{"formula": "orthorhombic Pt5ZnAl2", "sg": "Cmmm", "case": "(111) facet", "xc": "DFT-r2SCAN", "surface energy [J/m2]": 1.9}
{"formula": "rhombohedral LiLuS2", "sg": "R-3m", "xc": "DFT-r2SCAN", "volume [Å³/atom]": 19}
{"formula": "triclinic La7Ta3W4O30", "sg": "P-1", "case": "(01-1) facet", "xc": "DFT-r2SCAN", "surface energy [J/m2]": 0.6}
{"formula": "monoclinic TiTa", "sg": "P21/m", "xc": "DFT-r2SCAN", "ratio of the second-greatest to the greatest of the three principal plasma energies": 0.84, "share of sunlight that a flat surface absorbs [%]": 37, "transmittance of daylight through a film 10 nm thick [%]": 24, "plasmonic quality −ε1/ε2 at 633 nm": 0.18, "reflectance at 633 nm [%]": 57, "contrast of the reflectance between polarisations at 633 nm [points]": 8}
{"formula": "Nb3MoSe2S6", "sg": "Imm2", "xc": "rev-vdW-DF2", "net magnetic moment [μB/atom]": 0.0}
{"formula": "tetragonal Sc2In3", "sg": "P4/m", "xc": "DFT-r2SCAN", "shear modulus [GPa]": 42, "Young's modulus [GPa]": 104}
{"formula": "hexagonal YGaO3", "sg": "P63cm", "xc": "harmonic phonons in HSE06 (as a correction to r²SCAN's)", "mean phonon frequency by HSE06 [cm⁻¹]": 349.9, "zero-point energy by HSE06 [meV per atom]": 65.1, "lowest phonon among the waves that double the cell (negative if imaginary) by HSE06 [cm⁻¹]": 61, "highest phonon by HSE06 [cm⁻¹]": 733}
{"formula": "MnP-type IrSi", "sg": "Pnma", "xc": "DFT-PBEsol", "highest zone-centre line's slope with pressure [cm⁻¹ per GPa]": 2.00, "highest zone-centre line's Grüneisen parameter": 1.02, "highest Raman-active line's slope with pressure [cm⁻¹ per GPa]": 4.55, "least Grüneisen parameter of a zone-centre line above 50 cm⁻¹": -0.11, "bulk modulus under hydrostatic pressure [GPa]": 220, "highest vibration at Γ, without the longitudinal shift [cm⁻¹]": 431}